DFT results

Compound, Space group, System, Theory, Remark, "Hydrogen adsorption energy ΔE_ads per adatom (referenced to ½ H2, negative if favorable, without zero-point correction) [eV]"
NiSi2, Fm-3m, "free-standing 0.62 nm thick (111) film, 6 atomic layers, both faces Si-terminated and cut 0.78 Å above the next Ni layer, with 8 H atoms/nm² adsorbed in an ordered layer on the top face", r2SCAN meta-GGA, "not checked against measurements; magnetic here, unlike the bulk, perhaps spuriously", -0.22